Simulation summary

Compound & Space group & Theory & Remark & Result \\
\hline
Li$_2$CdSiTe$_3$Se & No. 8 & hybrid DFT (HSE06) & - & elastic-constant Debye temperature T$_D$ 191.8 K \\
MgAg$_2$TiSe$_4$ & No. 82 & DFT (PBEsol) & - & elastic-constant Debye temperature T$_D$ 161.4 K \\
ZrPdIn$_2$ & No. 123 & DFT (PBEsol) & - & elastic-constant Debye temperature T$_D$ 281.5 K \\
Ac$_2$S$_2$Te & No. 164 & DFT (PBEsol) & - & elastic-constant Debye temperature T$_D$ 196.0 K \\
Mg$_6$STe$_3$Se$_2$ & No. 12 & hybrid DFT (HSE06) & - & elastic-constant Debye temperature T$_D$ 337.3 K \\
InAl4Sb5 & Imm2 & MACE-MPA-0+D3(BJ) (machine-learned potential) & - & elastic-constant Debye temperature T$_D$ 241.7 K \\
La3Pd2Au3 & Cmcm & DFT (PBEsol) & - & elastic-constant Debye temperature T$_D$ 176.1 K \\
In$_3$Ga$_2$As$_3$Sb$_2$ & No. 44 & DFT (PBEsol) & - & elastic-constant Debye temperature T$_D$ 234.4 K \\
Nb$_2$W$_2$Mo$_3$ & No. 12 & DFT (PBEsol) & - & elastic-constant Debye temperature T$_D$ 404.6 K \\
Rb2InBiI6 & R3 & DFT (PBEsol) & - & elastic-constant Debye temperature T$_D$ 91.39 K \\
Ir$_4$MgCd$_2$Si & No. 38 & MACE-MPA-0 (machine-learned potential) & doubtful: it relaxed to a cell whose proportions differ from the given one's by over 8% & elastic-constant Debye temperature T$_D$ 285.7 K \\
RbCuH$_2$ & No. 227 & MACE-MPA-0 (machine-learned potential) & - & elastic-constant Debye temperature T$_D$ 300.6 K \\
SrTeF$_6$ & No. 12 & DFT (PBEsol) & - & elastic-constant Debye temperature T$_D$ 245.4 K \\
Ba$_2$MgF$_6$ & No. 164 & DFT (PBEsol) & - & elastic-constant Debye temperature T$_D$ 359.6 K \\
In$_5$P$_3$Sb$_2$ & No. 5 & DFT (PBEsol) & - & elastic-constant Debye temperature T$_D$ 243.2 K \\
Sr$_3$CaAu$_2$Zn$_6$ & No. 6 & PET-OMat-S (machine-learned potential) & - & elastic-constant Debye temperature T$_D$ 185.9 K \\
Rb$_2$TlTb$_3$S$_6$ & No. 12 & MACE-MPA-0+D3(BJ) (machine-learned potential) & - & elastic-constant Debye temperature T$_D$ 245.0 K \\
BeHg$_3$S$_4$ & No. 121 & DFT (PBEsol) & - & elastic-constant Debye temperature T$_D$ 216.9 K \\
Ti$_5$TaN$_6$ & No. 12 & DFT (PBEsol) & - & elastic-constant Debye temperature T$_D$ 801.8 K \\
LaY$_2$In & No. 119 & DFT (PBEsol) & - & elastic-constant Debye temperature T$_D$ 225.2 K \\
Zn$_2$HfSiO$_6$ & No. 146 & MACE-MPA-0 (machine-learned potential) & - & elastic-constant Debye temperature T$_D$ 575.8 K \\
Zn$_2$Al$_3$GaSe$_8$ & No. 166 & DFT (PBEsol) & - & elastic-constant Debye temperature T$_D$ 310.1 K \\
La$_2$C$_2$N$_4$ClF & No. 6 & DFT (PBEsol) & - & elastic-constant Debye temperature T$_D$ 371.4 K; hole effective mass (harmonic mean over directions) 3.064 m₀ \\
HfTaGa & No. 46 & DFT (r2SCAN) & - & elastic-constant Debye temperature T$_D$ 361.5 K \\
Fe$_5$AgPt$_3$Ni & No. 25 & PET-OMat-S (machine-learned potential) & - & elastic-constant Debye temperature T$_D$ 383.3 K \\
Ba$_2$Sr$_2$S$_3$O & No. 139 & MACE-MPA-0+D3(BJ) (machine-learned potential) & - & elastic-constant Debye temperature T$_D$ 281.4 K \\
WS$_2$O & No. 123 & DFT (PBEsol) & - & elastic-constant Debye temperature T$_D$ 415.6 K \\
BaCaPdAg & C2 & DFT (PBEsol) & - & elastic-constant Debye temperature T$_D$ 182.8 K \\
TaNb$_3$Ru$_4$ & No. 139 & MACE-MPA-0 (machine-learned potential) & - & elastic-constant Debye temperature T$_D$ 309.0 K \\
Ti$_4$VAl & No. 38 & PET-MAD-S 1.6 (machine-learned potential) & - & elastic-constant Debye temperature T$_D$ 362.0 K \\
PdNi$_2$B & No. 63 & DFT (PBEsol) & - & elastic-constant Debye temperature T$_D$ 395.6 K \\
Hf4Ni4Al2SbAs & I-4 & DFT (r2SCAN) & - & elastic-constant Debye temperature T$_D$ 382.9 K \\